Simulation summary

compound	space group	system	method	remark	result
ordered Sn0.4Ge0.6Te(0 1 0) slab	Cm	4.3 Å film	DFT (PBEsol)	-	electron affinity χ 3.99 eV
Fe3MnNb4	Im-3m	-	r2SCAN meta-GGA	-	magnetic moment 0.44 Bohr magnetons per atom
Ga3Ni4Mg(10-10) slab	R-3m	4.7 Å film	HSE06 hybrid DFT	doubtful: the cells may differ in a second way, such as a distortion that only some of them made, so their differences needn't come from the stated change	density of electronic states g(E) within roughly 0.2 eV on either side of the Fermi level 0.383 states/eV per atom
TaScO4	P2_1	nitrogen replacing oxygen (N_O) (site 4 of 4), 6.25% N	PBE0	-	calculated HOMO-LUMO gap 3.351 eV; total magnetic moment per cell 1 μB; largest local spin magnetic moment μ_spin 0.527 μB
AlMn3B4	Pmmm	-	HSE06 hybrid DFT	-	density of electronic states g(E) within roughly 0.4 eV on either side of the Fermi level 0.284 states/eV per atom; spin polarization near E_F -45.92 %; largest local spin magnetic moment μ_spin 2.718 μB
Nb24Te7Br	R3	close pair	HSE06 hybrid DFT	-	density of electronic states g(E) within roughly 0.4 eV on either side of the Fermi level 0.461 states/eV per atom
Fe11Si5	Pm-3m	gold replacing silicon (Au_Si) (site 2 of 3), 1 in 10	r2SCAN meta-GGA	doubtful: the cells may be in different spin or electronic states, so their differences needn't come from the stated change	cell parameter a 5.656 Å; mean distance between the dopant and its 8 nearest neighbours 2.581 Å; change in average atomic volume 6.606 %
NiCo2W	I-4m2	neutral cobalt on the tungsten site (Co_W), 36-atom cell	BEEF-vdW	-	density of electronic states g(E) within roughly 0.4 eV on either side of the Fermi level 1.033 states/eV per atom; spin polarization near E_F -39.83 %; total magnetic moment per cell 16.89 μB; largest local spin magnetic moment μ_spin 1.901 μB
Sn2CaK2S4(0 1 0) slab	C2/m	6.0 Å film	r2SCAN meta-GGA	-	IP 4.34 eV
Hg2Cd4S3Te3	Cm	-	Stillinger-Weber (force field)	-	cell volume per atom 29.1 Å3/atom
ZnMg3Si2O8	P-3m1	germanium replacing silicon (Ge_Si), 1 in 6	DFT (PBEsol)	-	substitution energy 3.35 eV
AlIn2Zr3	P4/mmm	-	AM05	-	density of electronic states g(E) within roughly 0.4 eV on either side of the Fermi level 0.724 states/eV per atom